Simulation summary

BaMg₄Ga in Pmma; r2SCAN; absorptive part of the interband relative permittivity at 3 eV 9.0; absorptive part of the interband relative permittivity at 5 eV 2.2
Ca₂Cu₄GeSi₃ in P-4m2; r2SCAN; absorptive part of the interband relative permittivity at 0.5 eV 46; absorptive part of the interband relative permittivity at 0.75 eV 28; absorptive part of the interband relative permittivity at 1 eV 17; absorptive part of the interband relative permittivity at 1.25 eV 16; absorptive part of the interband relative permittivity at 1.5 eV 17; absorptive part of the interband relative permittivity at 2 eV 9.0
Ta₂Cr₃Si in R-3m; r2SCAN; absorptive part of the interband relative permittivity at 3 eV 19; absorptive part of the interband relative permittivity at 5 eV 12
NiRhSi in Pnma; r2SCAN; absorptive part of the interband relative permittivity at 3 eV 15; absorptive part of the interband relative permittivity at 5 eV 7.9
PrRu₄Sb₁₂ in Im-3; r2SCAN; absorptive part of the interband relative permittivity at 3 eV 24; absorptive part of the interband relative permittivity at 5 eV 12
BaAu₂GaSn in P4/nmm; r2SCAN; absorptive part of the interband relative permittivity at 0.5 eV 48; absorptive part of the interband relative permittivity at 0.75 eV 33; absorptive part of the interband relative permittivity at 1 eV 24; absorptive part of the interband relative permittivity at 1.25 eV 24; absorptive part of the interband relative permittivity at 1.5 eV 20; absorptive part of the interband relative permittivity at 2 eV 17
Ba₂Pt₄GaSn₃ in P-4m2; r2SCAN; absorptive part of the interband relative permittivity at 0.5 eV 68; absorptive part of the interband relative permittivity at 0.75 eV 52; absorptive part of the interband relative permittivity at 1 eV 37; absorptive part of the interband relative permittivity at 1.25 eV 25; absorptive part of the interband relative permittivity at 1.5 eV 20; absorptive part of the interband relative permittivity at 2 eV 15
MnNi₂ZnN in P4/mmm; r2SCAN; absorptive part of the interband relative permittivity at 3 eV 13; absorptive part of the interband relative permittivity at 5 eV 7.7
ZrNb₂Sn in Cmcm; r2SCAN; absorptive part of the interband relative permittivity at 0.5 eV 70; absorptive part of the interband relative permittivity at 0.75 eV 45; absorptive part of the interband relative permittivity at 1 eV 30; absorptive part of the interband relative permittivity at 1.25 eV 25; absorptive part of the interband relative permittivity at 1.5 eV 27; absorptive part of the interband relative permittivity at 2 eV 23
ScZrSb in I4/mmm; r2SCAN; absorptive part of the interband relative permittivity at 0.5 eV 61; absorptive part of the interband relative permittivity at 0.75 eV 41; absorptive part of the interband relative permittivity at 1 eV 20; absorptive part of the interband relative permittivity at 1.25 eV 18; absorptive part of the interband relative permittivity at 1.5 eV 16; absorptive part of the interband relative permittivity at 2 eV 14
CaYCu2Si2 in P-3m1; r2SCAN; absorptive part of the interband relative permittivity at 3 eV 3.9; absorptive part of the interband relative permittivity at 5 eV 8.4
LaSiF in Cmcm; r2SCAN; absorptive part of the interband relative permittivity at 0.5 eV 2.6; absorptive part of the interband relative permittivity at 0.75 eV 1.2; absorptive part of the interband relative permittivity at 1 eV 4.8; absorptive part of the interband relative permittivity at 1.25 eV 13; absorptive part of the interband relative permittivity at 1.5 eV 15; absorptive part of the interband relative permittivity at 2 eV 14
La₃PdC in C2/m; r2SCAN; absorptive part of the interband relative permittivity at 3 eV 11; absorptive part of the interband relative permittivity at 5 eV 6.1
LaGa₄ in I4/mmm; r2SCAN; absorptive part of the interband relative permittivity at 0.5 eV 66; absorptive part of the interband relative permittivity at 0.75 eV 55; absorptive part of the interband relative permittivity at 1 eV 45; absorptive part of the interband relative permittivity at 1.25 eV 45; absorptive part of the interband relative permittivity at 1.5 eV 40; absorptive part of the interband relative permittivity at 2 eV 28
ZrNi2Rh in P4/mmm; r2SCAN; absorptive part of the interband relative permittivity at 0.5 eV 17; absorptive part of the interband relative permittivity at 0.75 eV 21; absorptive part of the interband relative permittivity at 1 eV 21; absorptive part of the interband relative permittivity at 1.25 eV 20; absorptive part of the interband relative permittivity at 1.5 eV 20; absorptive part of the interband relative permittivity at 2 eV 36
BaPt₄In in F-43m; r2SCAN; absorptive part of the interband relative permittivity at 0.5 eV 34; absorptive part of the interband relative permittivity at 0.75 eV 43; absorptive part of the interband relative permittivity at 1 eV 39; absorptive part of the interband relative permittivity at 1.25 eV 21; absorptive part of the interband relative permittivity at 1.5 eV 23; absorptive part of the interband relative permittivity at 2 eV 27
TiPdSi in P2₁/m; r2SCAN; absorptive part of the interband relative permittivity at 3 eV 14; absorptive part of the interband relative permittivity at 5 eV 9.2
Y₄SiTe₃ in Cmmm; r2SCAN+rVV10; absorptive part of the interband relative permittivity at 0.5 eV 15; absorptive part of the interband relative permittivity at 0.75 eV 4.1; absorptive part of the interband relative permittivity at 1 eV 5.6; absorptive part of the interband relative permittivity at 1.25 eV 6.7; absorptive part of the interband relative permittivity at 1.5 eV 5.5; absorptive part of the interband relative permittivity at 2 eV 7.8
Y₂Pd₄Zn₃ in Cmce; r2SCAN; absorptive part of the interband relative permittivity at 0.5 eV 98; absorptive part of the interband relative permittivity at 0.75 eV 72; absorptive part of the interband relative permittivity at 1 eV 42; absorptive part of the interband relative permittivity at 1.25 eV 30; absorptive part of the interband relative permittivity at 1.5 eV 22; absorptive part of the interband relative permittivity at 2 eV 16
MgNi₉Ge₂ in P4/mmm; r2SCAN; absorptive part of the interband relative permittivity at 0.5 eV 46; absorptive part of the interband relative permittivity at 0.75 eV 72; absorptive part of the interband relative permittivity at 1 eV 67; absorptive part of the interband relative permittivity at 1.25 eV 58; absorptive part of the interband relative permittivity at 1.5 eV 44; absorptive part of the interband relative permittivity at 2 eV 26
Y₂Zn₃Ge in Pmm2; r2SCAN; absorptive part of the interband relative permittivity at 3 eV 8.2; absorptive part of the interband relative permittivity at 5 eV 10
Sr₂LaIn in P4mm; r2SCAN; absorptive part of the interband relative permittivity at 3 eV 5.3; absorptive part of the interband relative permittivity at 5 eV 3.0
La2Pt4ZnGe3 in P-4m2; r2SCAN; absorptive part of the interband relative permittivity at 3 eV 9.5; absorptive part of the interband relative permittivity at 5 eV 8.0
CaPtAu₃ in Cmcm; r2SCAN; absorptive part of the interband relative permittivity at 0.5 eV 43; absorptive part of the interband relative permittivity at 0.75 eV 29; absorptive part of the interband relative permittivity at 1 eV 23; absorptive part of the interband relative permittivity at 1.25 eV 19; absorptive part of the interband relative permittivity at 1.5 eV 23; absorptive part of the interband relative permittivity at 2 eV 17
MgAgIn in I4mm; r2SCAN; absorptive part of the interband relative permittivity at 3 eV 9.6; absorptive part of the interband relative permittivity at 5 eV 1.5
Ba₂MgPt₂Sn₃ in Cm; r2SCAN; absorptive part of the interband relative permittivity at 0.5 eV 57; absorptive part of the interband relative permittivity at 0.75 eV 52; absorptive part of the interband relative permittivity at 1 eV 27; absorptive part of the interband relative permittivity at 1.25 eV 17; absorptive part of the interband relative permittivity at 1.5 eV 17; absorptive part of the interband relative permittivity at 2 eV 13
Sr₂Eu₂P₂O in I4/mmm; r2SCAN+rVV10; absorptive part of the interband relative permittivity at 3 eV 7.3; absorptive part of the interband relative permittivity at 5 eV 6.1
Y2RuCuC in P4/mmm; r2SCAN; absorptive part of the interband relative permittivity at 0.5 eV 34; absorptive part of the interband relative permittivity at 0.75 eV 25; absorptive part of the interband relative permittivity at 1 eV 19; absorptive part of the interband relative permittivity at 1.25 eV 19; absorptive part of the interband relative permittivity at 1.5 eV 17; absorptive part of the interband relative permittivity at 2 eV 13
Sn4AsTe2S in P2/m; r2SCAN+rVV10; absorptive part of the interband relative permittivity at 0.5 eV 34; absorptive part of the interband relative permittivity at 0.75 eV 11; absorptive part of the interband relative permittivity at 1 eV 10; absorptive part of the interband relative permittivity at 1.25 eV 29; absorptive part of the interband relative permittivity at 1.5 eV 53; absorptive part of the interband relative permittivity at 2 eV 47
NbPd₆Al in P4/mmm; r2SCAN; absorptive part of the interband relative permittivity at 0.5 eV 11; absorptive part of the interband relative permittivity at 0.75 eV 26; absorptive part of the interband relative permittivity at 1 eV 55; absorptive part of the interband relative permittivity at 1.25 eV 52; absorptive part of the interband relative permittivity at 1.5 eV 44; absorptive part of the interband relative permittivity at 2 eV 36
TiCo₄Rh in F-43m; r2SCAN; absorptive part of the interband relative permittivity at 0.5 eV 104; absorptive part of the interband relative permittivity at 0.75 eV 102; absorptive part of the interband relative permittivity at 1 eV 83; absorptive part of the interband relative permittivity at 1.25 eV 48; absorptive part of the interband relative permittivity at 1.5 eV 37; absorptive part of the interband relative permittivity at 2 eV 25
LaMgPt₄ in F-43m; r2SCAN; absorptive part of the interband relative permittivity at 3 eV 13; absorptive part of the interband relative permittivity at 5 eV 8.1